Simulation summary

## barium gold fluoride BaAu2F12 (space group P-43m, #215)
r2SCAN results
first-neighbor distance r(Au–F): 1.88 angstrom
first-neighbor distance r(Ba–F): 2.71 angstrom

## intermetallic Ba5Sr2MgZn2 (space group P4/mbm, #127)
r2SCAN results
first-neighbor distance r(Ba–Zn): 3.44 angstrom
first-neighbor distance r(Sr–Zn): 3.67 angstrom
first-neighbor distance r(Ba–Mg): 3.82 angstrom